Al2S3 (R-3c), (0001) surface, 5.4 Å film by optB86b-vdW (remark: doubtful: it includes the strain energy of another functional's geometry) → surface energy 0.65 J/m2
Fe2CoNi (Imm2), (100) surface, 6.2 Å film by LDA (remark: doubtful: it includes the strain energy of another functional's geometry) → surface energy 3.15 J/m2
Sc3Al2N5 (C2/m), (100) surface, 8.8 Å film by PBEsol → surface energy 3.06 J/m2
trigonal CdZn2Te3 (P3m1), (11-20) slab, 8.9 Å thick layer by bond-order (force field) → surface energy 0.65 J/m2